ScHf₃Al₈ (No. 156), Si_Al defect (site 3 of 4), 1 in every 24 substituted / HSE06 / DOS near EF (about ±0.4 eV) 0.295 states/eV per atom